Calculated properties

* Fe2LaSi2 in I4/mmm, no. 139: LAK density of states within about 0.2 eV of the Fermi energy 0.604 states/eV per atom